{"compound": "Pd2NiHf", "space_group": "P4/mmm", "method": "DFT-r2SCAN", "calculated band gap with spin-orbit coupling [eV]": 0.00}
{"compound": "ScAs3S6", "space_group": "P21/m", "method": "r²SCAN+rVV10", "hole mass (along b) [m_e]": 0.91, "hole mass (at 28° from c) [m_e]": 1.1, "hole mass (at 28° from the normal to the bc plane) [m_e]": 2.5}
{"compound": "In2CaSb", "space_group": "P4/mmm", "method": "r²SCAN+rVV10", "unscreened plasma energy of free electrons [eV]": 6.37, "least unscreened plasma energy over polarisations [eV]": 6.08, "lowest plasmon [eV]": 11.89, "plasmonic quality −ε1/ε2 at 633 nm": 0.94, "sunlight absorbed by an opaque piece [%]": 24, "daylight through a 10 nm film [%]": 23}
{"compound": "ThBC", "space_group": "P4122", "method": "DFT-r2SCAN", "mean Bader charge (Th) [e]": 2.08, "mean Bader charge (B) [e]": 0.25, "mean Bader charge (C) [e]": -2.32}